DFT results

Crystal  Symmetry  Case  Theory  Remark  Result  measured
K2BaSnI6  R3  uniaxial [11-20] strain of -0.8%  MACE-MPA-0 (machine-learned potential)  -  lowest optical phonon at the zone centre (negative if imaginary) 28.39 cm⁻¹  -
RhPt  P4/mmm  -  vdW-DF-cx  -  lowest optical phonon at the zone centre (negative if imaginary) 162.8 cm⁻¹  -
ordered GeS0.6Se0.4  C2/m  -  PET-OMAD-S (machine-learned potential)  -  lowest optical phonon at the zone centre (negative if imaginary) -88.01 cm⁻¹  -
AgGaGeSe4  I-4  +2.4% [100] uniaxial strain, lateral dimensions fixed  DFT-PBEsol  -  lowest optical phonon at the zone centre (negative if imaginary) 49.37 cm⁻¹  -
NaLi2AcP2  P-3m1  -  DFT (LDA)  -  lowest optical phonon at the zone centre (negative if imaginary) 103.1 cm⁻¹  -
rock-salt YN  -  uniaxial [001] strain of -1.5%  DFT-r2SCAN  -  lowest optical phonon at the zone centre (negative if imaginary) 174.5 cm⁻¹  -
NbAs  I4_1md  +1.8% shear, axes [100] and [001]  DFT-PBEsol  -  lowest optical phonon at the zone centre (negative if imaginary) 149.7 cm⁻¹  -
CdCuOS  P4/nmm  -  SevenNet-0 (machine-learned potential)  -  lowest optical phonon at the zone centre (negative if imaginary) 39.20 cm⁻¹  -
Tl3TaSe4  I-43m  constrained to the Tl3TaS4 lattice  SOGGA11  -  lowest optical phonon at the zone centre (negative if imaginary) -50.72 cm⁻¹  -
Ge3Pb3C2  R3m  -  DFT-r2SCAN  -  lowest optical phonon at the zone centre (negative if imaginary) 20.61 cm⁻¹  -
Cs2SrCd2S4  C2/m  -  DFT-PBEsol  -  lowest optical phonon at the zone centre (negative if imaginary) 40.04 cm⁻¹; mean electronic relative permittivity 4.704; long-wavelength refractive index (mean over directions) 2.169  -
MgLiVO4  Cmcm  -  DFT-r2SCAN  -  lowest optical phonon at the zone centre (negative if imaginary) 115.9 cm⁻¹  -
Cd3ZnTe3S  Pmm2  -1% uniaxial strain along [001]  DFT-PBEsol  -  lowest optical phonon at the zone centre (negative if imaginary) 29.74 cm⁻¹  -
Hg3SSe2  P3m1  uniaxial [11-20] strain of -2.4%  DFT-r2SCAN  -  lowest optical phonon at the zone centre (negative if imaginary) 15.06 cm⁻¹  -
ordered Sn0.5Si0.25Ge0.25O2  I-4m2  -  DFT-PBEsol  -  lowest optical phonon at the zone centre (negative if imaginary) 106.6 cm⁻¹; mean electronic relative permittivity 4.289; long-wavelength refractive index (mean over directions) 2.071; birefringence (extraordinary less ordinary index) 0.055  -
Ba2LaRuO6  P-1  under 4 GPa pressure  DFT-PBEsol  not the ground state  lowest optical phonon at the zone centre (negative if imaginary) 59.81 cm⁻¹  -
Ba2LuPO6  Fm-3m  +1.6% biaxial strain in (001), no Poisson relaxation  DFT-HSE06  -  lowest optical phonon at the zone centre (negative if imaginary) 129.1 cm⁻¹  -
MoPd4  I4/m  (001) biaxial strain, ε = +1%  DFT-PBEsol  -  lowest optical phonon at the zone centre (negative if imaginary) 146.9 cm⁻¹  -
Nb3CrC4  Pm-3m  (001) biaxial strain, ε = +1%  DFT-PBEsol  -  lowest optical phonon at the zone centre (negative if imaginary) 166.4 cm⁻¹  -
B2NP  P-4m2  (001) biaxial strain, ε = +1.6%  DFT-PBEsol  -  lowest optical phonon at the zone centre (negative if imaginary) 398.5 cm⁻¹; mean lattice thermal conductivity at 300 K 76.52 W/(m K); lattice thermal conductivity across the c axis at 300 K 77.67 W/(m K); lattice thermal conductivity along the c axis at 300 K 74.22 W/(m K); mean lattice thermal conductivity at 300 K with a single isotope of each element 80.34 W/(m K)  -
Ca3GaO  Pm-3m  (001) biaxial strain, ε = +0.8%  HSEsol  doubtful  lowest optical phonon at the zone centre (negative if imaginary) 109.3 cm⁻¹  -
Pb3Sn2SeTe4  R-3m  (11-20) biaxial strain, ε = +1.6%  PET-OMat-S (machine-learned potential)  -  lowest optical phonon at the zone centre (negative if imaginary) -38.47 cm⁻¹  -
WPtCu  P4/nmm  -  DFT-PBEsol  -  lowest optical phonon at the zone centre (negative if imaginary) 53.53 cm⁻¹  -
ScLuO3  P-6m2  -  SevenNet-l3i5 (machine-learned potential)  -  lowest optical phonon at the zone centre (negative if imaginary) 135.5 cm⁻¹  -
AgBiW2O8  I-4  -  DFT-r2SCAN  -  lowest optical phonon at the zone centre (negative if imaginary) 53.62 cm⁻¹; mean electronic relative permittivity 5.007; long-wavelength refractive index (mean over directions) 2.238; birefringence (extraordinary less ordinary index) -0.076  -
AuZnGe  F-43m  -  SevenNet-l3i5 (machine-learned potential)  -  lowest optical phonon at the zone centre (negative if imaginary) 98.59 cm⁻¹  -
HfSn2Se6  R-3  -  rVV10  -  lowest optical phonon at the zone centre (negative if imaginary) 16.76 cm⁻¹  -
ZnSiO3  R-3c  -  DFT-PBEsol  -  lowest optical phonon at the zone centre (negative if imaginary) 83.46 cm⁻¹; mean electronic relative permittivity 3.910; long-wavelength refractive index (mean over directions) 1.977; birefringence (extraordinary less ordinary index) -0.033  ZnSiO3 (amorphous): refractive index = 1.65 (at 589 nm)
CuNiCo4  F-43m  constrained to the TiNiCo4 lattice  MACE-MPA-0 (machine-learned potential)  -  lowest optical phonon at the zone centre (negative if imaginary) -47.89 cm⁻¹  -
geikielite (MgTiO3)  R-3  uniaxial [0001] strain of -4.5%  DFT-r2SCAN  -  lowest optical phonon at the zone centre (negative if imaginary) 242.0 cm⁻¹; mean lattice thermal conductivity at 300 K 15.22 W/(m K); lattice thermal conductivity across the c axis at 300 K 15.69 W/(m K); lattice thermal conductivity along the c axis at 300 K 14.28 W/(m K); mean lattice thermal conductivity at 300 K with a single isotope of each element 15.40 W/(m K)  unstrained MgTiO3 (R-3): thermal conductivity = 7.53 W/(m K) (commercial dielectric ceramic grade), thermal conductivity = 6.7 W/(m K) (ceramic, 298 K, 1.7% porosity)
LuGa2N3  Imm2  -  DFT-HSE06  -  lowest optical phonon at the zone centre (negative if imaginary) 115.7 cm⁻¹  -
Ba2GeO4  Fddd  -  DFT-r2SCAN  -  lowest optical phonon at the zone centre (negative if imaginary) 40.67 cm⁻¹; mean electronic relative permittivity 3.241; long-wavelength refractive index (mean over directions) 1.800  Ba2GeO4 (orthorhombic, Pnma): refractive index = 1.83 (at 589 nm, least principal value)